crystal	case	functional	remark	bulk-referenced out-of-plane strain between cation planes 2 and 3 (labeled from the face with positive bound polarization charge) [%]	bulk-referenced out-of-plane strain between cation planes 3 and 4 (labeled from the face with positive bound polarization charge) [%]	bulk-referenced out-of-plane strain between cation planes 4 and 5 (labeled from the face with positive bound polarization charge) [%]
free-standing (001) slab of polar orthorhombic (Pca21) HfO2 with 6 cation layers	polar axis c, with 2 HCl taken up on each face per 26 Å² cell, faces named by its polarization as cut	r²SCAN+rVV10	not checked against measurements; the film left that phase as it relaxed, and what it became depends on the search	7.0	-7.6	7.0